SiO2 (amorphous, dried, strained exposed Si, 1.4 free OH/nm²), reaction MoCl5 → MoCl4* + Cl* at a full inhibitor layer of aniline (bound by aniline → C6H6N* + H*; 1.4 per nm²), less one molecule per cell,, 1.45 nm² cell; optB88-vdW//r2SCAN+rVV10 (remark: not checked against measurements; one patch of a glass that a learned potential made; the slab has a lower form); ΔEr for forming the adsorbed products from the non-interacting reactants -2.00 eV
amorphous In2O3 (a-In2O3), O atom (bonded to 4 In; 3.89 Å from the defect) at interstitial H (charge +1; as a hydroxyl; nearest metals In at 2.5 Å, In at 2.5 Å, In at 2.7 Å, In at 2.8 Å and In at 2.9 Å); r²SCAN (remark: not checked against measurements; a learned potential made the glass; without the cell's charged background, about 0.2 eV higher per unit of positive charge; with the core hole its sign may differ); O 1s XPS binding energy shift (initial-state approximation) referenced to the mean of all O sites in the defect-free film 0.66 eV; O 1s BE shift (initial state only, same atom, defective minus pristine) 0.09 eV
(2×2)-O_hcp/Ru(0001) at θ_O = 0.25, surface Ru atom (bonded to H, O and 9 Ru; 1.1 Å below the adsorbate-free surface's top heavy atom; one of 2 alike) beside the adsorbed product of the step Ru(dmbd)(CO)3 → C9H9O3Ru* + H* (Ru(dmbd)(CO)3 dissociates at a C-H bond of one of the diene's methyls; dmbd = 2,3-dimethylbutadiene), coverage 0.99 per nm²; r2SCAN on r2SCAN+rVV10 geometries (remark: the product may have lower forms); Q_Bader of Ru (ground state) 0.29 e; final-state Bader charge of Ru, including the core-hole charge -0.04 e; range of initial-state Ru 3d5/2 core-level shifts among like atoms (max − min) 0.07 eV
zinc-blende GaAs [F-43m], Mn on Ga's site, charge -1, 5 unpaired electrons, no free-carrier scattering, 1e20 defects/cm³; r2SCAN + T-matrix and Boltzmann transport (remark: this method missed its lab check on dopants that give free carriers; leaves out scattering by the defect's spin or reorientation); LTC at 300 K with the defect modelled solely by its mass difference ΔM 41.6 W/mK
gas-phase reaction NH3 + Si(OH)3(Si(OH)3) → SiH(OH)3 + Si(OH)3(NH2), second reactant: a molecular model of an oxygen vacancy, which is an Si-Si bond; surface modeled: silica; PBE0-D3(BJ)//ωB97X-D3(BJ) (remark: not checked against measurements); heat of reaction ΔH at 298 K -79.8 kJ mol⁻¹
4H-carborundum, C–C complex (C_i–C_Si), 4H polytype, charge +1, Cs symmetry; HSE06 at r2SCAN's lattice; length of the defect's shortest C-C bond 1.403 Å
aluminium nitride (AlN) [#186], wurtzite structure, in biaxial tension in (11-20), equal strains in the plane, free along its normal; r²SCAN; interatomic distance of the most elongated Al-N neighbor pair at 0% applied biaxial strain 1.887 Å; interatomic distance of the most elongated Al-N neighbor pair at 0.8% applied biaxial strain 1.896 Å; interatomic distance of the most elongated Al-N neighbor pair at 2% applied biaxial strain 1.911 Å; interatomic distance of the most elongated Al-N neighbor pair at 4% applied biaxial strain 1.940 Å; interatomic distance of the most elongated Al-N neighbor pair at 6% applied biaxial strain 1.971 Å; interatomic distance of the most elongated Al-N neighbor pair at 8% applied biaxial strain 2.006 Å
aqueous cleavage of the Si-O bond of Si(CH2CH2CF3)(OH)2-OSiH3 (a cluster model of a low-k film or a silane's monolayer) by F⁻, 3 further explicit waters, etchant at 1 mol/L, associative path; LC-ωPBE-D3(BJ)/SMD//B3LYP-D4 (remark: this method missed its lab check; the change with temperature is unreliable); log10 k (Eyring, per bond, k in s⁻¹, 80 °C, 1 M etchant) -0.3
amorphous In-Ga-Zn oxide (In:Ga:Zn = 2:3:1), O atom (bonded to 2 Ga and 2 Zn; 2.66 Å from the defect) at an O vacancy holding one H (charge +1; as H on metal; the missing O was bonded to 1 In and 2 Ga; nearest metals Ga at 2.0 Å, In at 2.0 Å, Ga at 2.4 Å, Ga at 3.5 Å and Zn at 3.5 Å); r²SCAN (remark: not checked against measurements; a learned potential made the glass; without the cell's charged background, about 0.2 eV higher per unit of positive charge; with the core hole its sign may differ); O 1s XPS binding energy shift (initial-state approximation) referenced to the mean of all O sites in the defect-free film 0.10 eV; O 1s BE shift (initial state only, same atom, defective minus pristine) 0.00 eV
surface species AlH(Me-amd) on aluminum/nickel-terminated NiAl(110), Me-amd: N,N'-dimethylacetamidinate; optB88-vdW//rev-vdW-DF2 (remark: the same calculation in rev-vdW-DF2 missed its lab check); formation energy w.r.t. Al(s) + CH4(g) + NH3(g) + H2(g) 1.89 eV
wurtzite AlN with Zn on 25% of the cation sites and Ti on 25% of the cation sites, stress-free, one quasi-random Al24Zn12Ti12N48 cell, lowest unconstrained path found for polarization reversal in 48 formula units; HSE06 on r2SCAN+rVV10 geometries (remark: not checked against measurements; may be too low); polarization reversal barrier 73.7 meV per formula unit
isolated neutral Al–K atom pair, lowest electronic state found, head-on collision, by centre-of-mass energy; scalar-relativistic PBE0 (remark: not checked against measurements); minimum interatomic separation R_min in a collision at 1 eV 2.250 Å; minimum interatomic separation R_min in a collision at 3 eV 1.948 Å; minimum interatomic separation R_min in a collision at 10 eV 1.563 Å; minimum interatomic separation R_min in a collision at 30 eV 1.254 Å; minimum interatomic separation R_min in a collision at 100 eV 0.936 Å; minimum interatomic separation R_min in a collision at 300 eV 0.642 Å
gaseous 1-C4F8⁺, doublet, cation of: octafluoro-1-butene; ωB97X-D3(BJ); minimum Hirshfeld charge on a single F atom -0.05 e; Hirshfeld charge of the most positive fluorine atom 0.10 e; minimum Hirshfeld charge on a single C atom 0.13 e; Hirshfeld charge of the most positive carbon atom 0.33 e; min. Hirshfeld spin on one F atom 0.00; most positive spin population of an individual fluorine atom from Hirshfeld analysis 0.14
Hf(NEt2)4 adsorbed on Si(100)-(2×1), with one Cl on each dimer atom, coverage 0.42 per nm², intact; r2SCAN+rVV10 (remark: the gap nearly closes, so it's sensitive to the cell and method); shortest nonbonded H···Cl distance between adsorbate H and surface Cl 2.78 Å
aqueous [Al(C3H3O4)(H2O)4]²⁺, octahedral, singlet, ligand bound by 2 carboxyl O, protonated at carboxyl O; ligand, in any protonation state: malonate; B3LYP-D4/C-PCM with no outer waters; shortest Al–ligand bond distance among the carboxyl O donors 1.822 Å; length of the longest aluminum–carboxyl oxygen bond 1.912 Å; shortest bond distance between aluminum and an aqua ligand 1.910 Å; maximum Al–O distance to coordinated water 1.924 Å
gas-phase dissociative electron attachment e⁻ + ZnH(OtBu) → ZnH⁻ + OtBu; B2GP-PLYP-D3(BJ)//ωB97X-D3(BJ) (remark: not checked against measurements); thermodynamic threshold (T = 0 K) 3.18 eV